According to optB86b-vdW, Cd(Ag) (next to 6 Ag and 6 Pt) in Ag3Pt2 in R-3m, No. 166 (1 in every 21 substituted) (remark: doubtful: it includes the strain energy of another functional's geometry) has a substitution energy of -0.53 eV. According to MACE-MPA-0 (machine-learned potential), Ir(Si) in hexagonal MoSi2 (1 in every 18 substituted) has a substitution energy of 0.92 eV. At the rMS-RPBEl level, Cr(V) in MoV3Ta2 in R-3m, No. 166 (1 in every 12 substituted) (remark: doubtful: it includes the strain energy of another functional's geometry) shows a substitution energy of 0.18 eV. At the HSE level, As(Ge) in PtLaGeSi in P2_1/m, No. 11 (1 in every 8 substituted) shows a substitution energy of -0.49 eV. According to rev-vdW-DF2, Ag(Zn) in ZnRhCa in C2/m, No. 12 (1 in every 12 substituted) (remark: doubtful: it includes the strain energy of another functional's geometry) has a substitution energy of 0.55 eV. According to GGA-PBEsol, B(C) (next to 4 Ge) in ordered Sn0.5Ge2.5C in Cm, No. 8 (1 in every 8 substituted) (remark: doubtful: it relaxed to a cell whose proportions differ from the given one's by over 8%) has a substitution energy of -1.39 eV. According to r²SCAN, Zr(Sc) (site 2 of 3) in Sc8C5 in C2/m, No. 12 (1 in every 16 substituted) has a substitution energy of -0.16 eV. At the vdW-DF3-opt2 level, Ga substituting for Sn in Ba3Rh4Sn4 in I-42m (1 in 12) (remark: doubtful: it includes the strain energy of another functional's geometry) shows a substitution energy of 0.26 eV. At the BEEF-vdW level, As(Ge) (site 1 of 4) in Ni2YLaGe4 in C2, No. 5 (1 in every 16 substituted) (remark: doubtful: it includes the strain energy of another functional's geometry) shows a substitution energy of -0.17 eV. According to PET-MAD-S 1.6 (machine-learned potential), Nb(Hf) in Bi2Pt2HfMg in Fdd2, No. 43 (1 in every 4 substituted) has a substitution energy of 1.99 eV. At the r²SCAN level, Sn substituting for Zr (site 1 of 2) in BaSr3Zr4O12 in Pm (1 in 8) shows a substitution energy of 5.44 eV. According to GGA-PBEsol, vanadium at the Si position in stannite-type ZnCu2SiTe4 (1 in every 4 substituted) (remark: doubtful) has a substitution energy of 0.38 eV. According to MACE-MPA-0 (machine-learned potential), Br(Cl) (next to 2 Cd and 2 Sr) in CdPbSrO2Cl2 in Cm, No. 8 (1 in every 8 substituted) has a substitution energy of 0.32 eV. According to HSE, Ca substituting for Nb in A15 Nb3Sn in Pm-3n (1 in 24) has a substitution energy of 1.77 eV. At the MACE-MPA-0 (machine-learned potential) level, Cu(Co) in Co2BaP4 in I4/mmm, No. 139 (1 in every 8 substituted) shows a substitution energy of 0.59 eV. According to r²SCAN+D3(BJ), Si(Ga) in Ga2CdO4 in P-42m, No. 111 (1 in every 8 substituted) (remark: doubtful) has a substitution energy of -2.06 eV. At the r²SCAN level, Ga(B) (3-fold site) in Ti3B4 in C2/m, No. 12 (1 in every 20 substituted) shows a substitution energy of 3.39 eV. At the r²SCAN+D3(BJ)-ATM level, Te(Cl) (1-fold site) in Ru2K4OCl10 in I4/mmm, No. 139 (1 in every 20 substituted) (remark: doubtful: it includes the strain energy of another functional's geometry) shows a substitution energy of 2.37 eV. According to r²SCAN, Pd(Ag) (next to 10 Ag and 2 Ni) in Ag8Ni in I4/mmm, No. 139 (1 in every 24 substituted) has a substitution energy of -0.28 eV. At the r²SCAN+SOC level, Al(Ga) in GaZr3N2 in P6_3/mmc, No. 194 (1 in every 6 substituted) (remark: doubtful: it includes the strain energy of another functional's geometry) shows a substitution energy of 0.25 eV. According to HSE, Si(Cu) in T′-CuLa2O4 in I4/mmm, No. 139 (1 in every 5 substituted) has a substitution energy of -5.77 eV. At the HSE level, S(O) in Sn2RbCsO3 in R-3m, No. 166 (1 in every 12 substituted) (remark: doubtful: it includes the strain energy of another functional's geometry) shows a substitution energy of 1.80 eV. At the mBEEF level, Ti substituting for Sc (12-fold site) in Sc5Pd4Si6 in C2/m (1 in 10) (remark: doubtful: it includes the strain energy of another functional's geometry) shows a substitution energy of 0.60 eV. At the MACE-MPA-0 (machine-learned potential) level, W substituting for Nb (next to 8 Mo and 6 Nb) in Nb4Mo5 in P-3m1 (1 in 16) shows a substitution energy of 0.11 eV. At the rMS-RPBEl level, As substituting for Se in Nb3WSeTe7 in Cm (1 in 4) (remark: doubtful: it includes the strain energy of another functional's geometry) shows a substitution energy of 0.95 eV. According to GGA-PBEsol, Hf substituting for Zr (site 1 of 2) in Zr4C2SbS in P-6m2 (1 in 16) has a substitution energy of 0.11 eV. According to LDA, Al substituting for Si (site 2 of 5) in Ge6Si5C in Pmm2 (1 in 20) (remark: doubtful: it includes the strain energy of another functional's geometry) has a substitution energy of -0.31 eV. According to r²SCAN, In(Sn) (site 2 of 6) in Sn3GeSi2 in Cm, No. 8 (1 in every 18 substituted) (remark: doubtful: the k-mesh, or the interpolation on it, may be too coarse) has a substitution energy of 0.17 eV. At the r²SCAN+rVV10 level, Pt(Pd) in PdNbSi in Pnma, No. 62 (1 in every 8 substituted) shows a substitution energy of -0.45 eV. At the HSE level, Pb(Ag) in ordered Ba0.5Ca0.5AgAs in P-3m1, No. 164 (1 in every 8 substituted) (remark: doubtful: it includes the strain energy of another functional's geometry) shows a substitution energy of 1.77 eV. According to vdW-DF-cx, Hg substituting for Ga (site 1 of 2) in In2GaSb3 in P3m1 (1 in 8) (remark: doubtful: it includes the strain energy of another functional's geometry) has a substitution energy of 0.54 eV. At the PET-OMat-S+D3(BJ) (machine-learned potential) level, Zn(Al) in a sheet of AlCl3 (1 in every 8 substituted) shows a substitution energy of 2.82 eV.